First-principles data

## Hf vacancy on Al-terminated D022 Al3Hf(112), top atoms shifted to the lowest form found in the cut's own cell
PBEsol + transition-state theory with r2SCAN vibrations results
remark: the same calculation in r2SCAN missed its lab check on pure metals' adatoms; may not be converged with the cell's size; an unusually large prefactor, for which the harmonic approximation is untested
log10 D of the defect itself, not weighted by its concentration, in cm²/s at 300 °C along [11-1]: -39.6

## single Ru_ad on W(110) + 0.5 ML O (2×1 adlayer in 3-fold hollows), including any reaction with the surface
RPBE results
remark: the same calculation in r2SCAN+rVV10 missed its lab check; it reacts with the surface, and a lower structure may well be missing
energy required to remove the adatom from the surface to vacuum as a free atom: 4.43 eV

## one O adatom on the S-terminated face of free-standing Janus MoSSe monolayer (2H phase)
HSE06 results
remark: not checked against measurements
formation energy for charge state q = 0, with O2 gas as the source: -0.34 eV

## bismuth-doped SiGe (F-43m) with a dopant concentration of 7.3×10²⁰ atoms/cm³ (3.12% of the silicon replaced), ordered alloy, periodic array of neutral dopants, at the undoped r2SCAN lattice, no spin-orbit coupling
HSE06 on r2SCAN geometries results
remark: this method missed its lab check
m*e,opt of the undoped host in the RBA at matched carrier density: 0.361 m_0
unscreened plasma energy of the undoped host in the rigid-band approximation at the same electron concentration: 1.67 eV

## gaseous SeI3, name: selenium triiodide
r2SCAN-D4//ωB97X-D3(BJ) results
remark: not checked against measurements
IP_vert: 8.08 eV
adiabatic ionization energy: 7.78 eV
EA (adiabatic): 3.63 eV

## clean TiN(100), reaction MoO2Cl2 → MoO2Cl2* (between the inhibitors) at a full inhibitor layer of benzotriazole (bound by benzotriazole → C6H4N3* + ½ H2; 5.0 per nm²), less one molecule per cell,, 1.78 nm² cell
rev-vdW-DF2//r2SCAN+rVV10 results
remark: not checked against measurements
energy change of reaction from isolated reactants to adsorbed products: -1.49 eV

## amorphous HfO2 surface bearing 6.7 OH groups per nm², reaction O-[C6H11]* + HfCp(NMe2)3 → O-Hf(C5H5)(NMe2)2* + [C6H11]NMe2 (HfCp(NMe2)3 = (cyclopentadienyl)tris(dimethylamido)hafnium) at a full inhibitor layer of 3-hexyne (bound by hexyne + H* → C6H11*; 2.5 per nm²), less one molecule per cell,, 1.19 nm² cell
rev-vdW-DF2//r2SCAN+rVV10 results
remark: not checked against measurements; an unconfirmed saddle; one patch of a glass that a learned potential made
TS energy relative to separated reactants: 0.69 eV
activation energy Ea referenced to the adsorbed state: 1.67 eV

## the gas-phase reaction GeH3Cl → GeH2 + HCl
transition-state theory on PBE0-D3(BJ) results
remark: not checked against measurements; the saddle lies below the separated products
log10[k∞(200 °C)/s⁻¹]: -9.8
log10[k∞(300 °C)/s⁻¹]: -5.6
log10[k∞(400 °C)/s⁻¹]: -2.6

## In3S4 (space group Fd-3m), r2SCAN structure
r2SCAN results
specific Sharvin conductance, (001) plane: 0.295 ×10¹⁵ S/m²
specific Sharvin conductance, (110) plane: 0.317 ×10¹⁵ S/m²
specific Sharvin conductance, (111) plane: 0.326 ×10¹⁵ S/m²

## amorphous SiO2 surface bearing 4.1 OH groups per nm², reaction [C6H4N3]* + Ru(tmm)(CO)3 → [C6H4N3]Ru(tmm)(CO)2* + CO (Ru(tmm)(CO)3 = tricarbonyl(trimethylenemethane)ruthenium) at a full inhibitor layer of benzotriazole (bound by benzotriazole + OH* → C6H4N3* + H2O; 2.1 per nm²), 1.45 nm² cell
HSE06-D3(BJ)//r2SCAN+rVV10 results
remark: not checked against measurements; one patch of a glass that a learned potential made; the separated products may be too high; the slab has a lower form
reaction energy between isolated reactants and isolated products: 0.38 eV

## step from cyclo[C(CH)CHCHCHCH]* and O* (initial state) to cyclo[C(C)CHCHCHCH]* and OH* (final state) on the Ir(211) facet
harmonic transition-state theory on RPBE//rev-vdW-DF2 results
log₁₀(k1/s⁻¹), forward step, per site with θ = 1 for each adsorbed reactant, T = 200 °C: -2.0
log₁₀(k1/s⁻¹), forward step, per site with θ = 1 for each adsorbed reactant, T = 300 °C: 0.7
log₁₀(k1/s⁻¹), forward step, per site with θ = 1 for each adsorbed reactant, T = 400 °C: 2.6
common logarithm of the rate constant of the back reaction in s⁻¹ per site, at 300 °C and unit coverages: -1.5

## AlH adsorbed on the Al-terminated Al3Ti(110) surface
optB88-vdW//rev-vdW-DF2 results
remark: the same calculation in rev-vdW-DF2 missed its lab check
formation energy relative to Al(s) and H2(g): -0.21 eV